Calculated properties

* LiAg2Br3 (space group Cc): r²SCAN+rVV10 conduction-band density-of-states effective mass 0.32 m0, N_c at 300 K 4.6e+18 cm^-3, energy distance from the lowest conduction band to the next 1.95 eV, m_h* 1.9 m0, valence band DOS mass 2.0 m0, 300 K effective density of valence-band states N_V 7.3e+19 cm^-3
* MoV2Hf (space group Immm, orthorhombic): r²SCAN plasma energy 3.96 eV, v_F,rms 3.12 ×10⁵ m/s, electrical resistivity times electron MFP 10.8 ×10⁻¹⁶ Ω m², ħω_p,min 3.08 eV, ω_p,max 5.05 eV, best-axis ρλ 6.64 ×10⁻¹⁶ Ω m²
* Fe4O3F5 (space group Imm2, orthorhombic): HSE max abs(m) in Fe atomic spheres 3.97 μB, max abs(m) in O atomic spheres 0.20 μB
* Sr2CaMoO6 (space group P21/c): r²SCAN electron effective mass along the b axis 1.0 m0, electron effective mass in a direction tilted 10 degrees from the a axis 1.2 m0, electron effective mass along a direction 10° from the reciprocal axis c* 1.6 m0
* YbPt (space group Pnma): r²SCAN interband contribution to ε_2 at 0.5 eV 55, interband contribution to ε_2 at 0.75 eV 32, interband contribution to ε_2 at 1 eV 30, interband contribution to ε_2 at 1.25 eV 26, interband contribution to ε_2 at 1.5 eV 19, interband contribution to ε_2 at 2 eV 21
* Pd6Ag2S (space group Fm-3m): r²SCAN shear modulus G 23.1 GPa, tensile modulus 65.7 GPa, Poisson ratio (ν) 0.42, theoretical density 10.2 g cm⁻³, inverse volume compressibility 145 GPa, universal anisotropy 0.47
* Ba3InIr2O9 (space group P63/mmc): r²SCAN formation energy from the elements -1.99 eV atom⁻¹
* FrCuScF6 (space group Imma): r²SCAN formation energy from the elements -3.20 eV atom⁻¹